Simulation summary

r2SCAN+rVV10//rev-vdW-DF2 gives dissociation of adsorbed cyclo[CH(SiI2)CHCHCHCH] into adsorbed Cp and adsorbed SiI2 on Si/Ti-terminated C54 TiSi2(131), with axes a < b < c (remark: not checked against measurements) a reaction energy for separately adsorbed reactants and products of -0.67 eV.
r2SCAN+rVV10//rev-vdW-DF2 predicts that the I-loss step SiBr2I* → SiBr2* + I* on the ScSi(010) slab (Sc/Si-terminated, bulk cell edges c < a < b) (remark: not checked against measurements) has a reaction energy for separately adsorbed reactants and products of -1.40 eV.